Simulation summary

## tetragonal BaNi<sub>2</sub>As<sub>2</sub> in I4/mmm, No. 139, geometry optimized at the r²SCAN level
PBEsol + Boltzmann transport with a constant mean free path results
remark: the same calculation in r2SCAN missed its lab check; so anisotropic that a polycrystal's value can lie far from the mean
apparent carrier density from the size of the mean Hall coefficient at 295 K: 14.9 ×10²² cm⁻³
Hall mobility at 295 K per nm of mean free path: 0.371 cm²/(V s)

## LuNiAl in P-62m, r2SCAN structure
HSE06 + Boltzmann transport with a constant mean free path results
remark: the same calculation in r2SCAN missed its lab check; so anisotropic that a polycrystal's value can lie far from the mean
apparent carrier density from the size of the mean Hall coefficient at 295 K: 5.91 ×10²² cm⁻³
Hall mobility at 295 K per nm of mean free path: 0.883 cm²/(V s)

## YPdZn in P-62m, r2SCAN structure
LAK + Boltzmann transport with a constant mean free path results
remark: the same calculation in r2SCAN missed its lab check; so anisotropic that a polycrystal's value can lie far from the mean
apparent carrier density from the size of the mean Hall coefficient at 295 K: 4.48 ×10²² cm⁻³
Hall mobility at 295 K per nm of mean free path: 0.945 cm²/(V s)

## Y2Ni3Si5 in Ibam, r2SCAN structure, axes c < a < b
PBEsol + Boltzmann transport with a constant mean free path results
remark: the same calculation in r2SCAN missed its lab check
apparent carrier density from the size of the mean Hall coefficient at 295 K: 0.754 ×10²² cm⁻³
Hall mobility at 295 K per nm of mean free path: 3.39 cm²/(V s)

## VRh in P4/mmm, r2SCAN structure
r²SCAN+SOC + Boltzmann transport with a constant mean free path results
remark: the same calculation in r2SCAN missed its lab check; the lattice has imaginary phonons at 295 K in one or more functionals
apparent carrier density from the size of the mean Hall coefficient at 295 K: 8.40 ×10²² cm⁻³
Hall mobility at 295 K per nm of mean free path: 1.42 cm²/(V s)

## Ir6Sn5B2 in P-62m, r2SCAN structure
HSE06 + Boltzmann transport with a constant mean free path results
remark: the same calculation in r2SCAN missed its lab check
apparent carrier density from the size of the mean Hall coefficient at 295 K: 3.20 ×10²² cm⁻³
Hall mobility at 295 K per nm of mean free path: 0.676 cm²/(V s)

## Hf3Te2 in I4/mmm, r2SCAN structure
HSE06 + Boltzmann transport with a constant mean free path results
remark: the same calculation in r2SCAN missed its lab check; without dispersion, so weakly bound layers or chains may lie too far apart; so anisotropic that a polycrystal's value can lie far from the mean
apparent carrier density from the size of the mean Hall coefficient at 295 K: 1.40 ×10²² cm⁻³
Hall mobility at 295 K per nm of mean free path: 1.57 cm²/(V s)

## YRh2Ge2 in I4/mmm, r2SCAN structure
LAK + Boltzmann transport with a constant mean free path results
remark: the same calculation in r2SCAN missed its lab check
apparent carrier density from the size of the mean Hall coefficient at 295 K: 1.86 ×10²² cm⁻³
Hall mobility at 295 K per nm of mean free path: 2.01 cm²/(V s)

## SrIrP in P213, r2SCAN structure
HSE06 + Boltzmann transport with a constant mean free path results
remark: the same calculation in r2SCAN missed its lab check
apparent carrier density from the size of the mean Hall coefficient at 295 K: 0.633 ×10²² cm⁻³
Hall mobility at 295 K per nm of mean free path: 2.58 cm²/(V s)

## full-Heusler ScPd<sub>2</sub>Sn, geometry optimized at the r²SCAN level
LAK + Boltzmann transport with a constant mean free path results
remark: the same calculation in r2SCAN missed its lab check
apparent carrier density from the size of the mean Hall coefficient at 295 K: 1.65 ×10²² cm⁻³
Hall mobility at 295 K per nm of mean free path: 2.72 cm²/(V s)

## intermetallic Li<sub>3</sub>Pd in Fm-3m, No. 225, geometry optimized at the r²SCAN level
HSE06 + Boltzmann transport with a constant mean free path results
remark: the same calculation in r2SCAN missed its lab check
apparent carrier density from the size of the mean Hall coefficient at 295 K: 2.24 ×10²² cm⁻³
Hall mobility at 295 K per nm of mean free path: 2.10 cm²/(V s)

## Ti3B4 in Immm, r2SCAN structure, axes a < b < c
LAK + Boltzmann transport with a constant mean free path results
remark: the same calculation in r2SCAN missed its lab check; so anisotropic that a polycrystal's value can lie far from the mean
apparent carrier density from the size of the mean Hall coefficient at 295 K: 4.53 ×10²² cm⁻³
Hall mobility at 295 K per nm of mean free path: 0.969 cm²/(V s)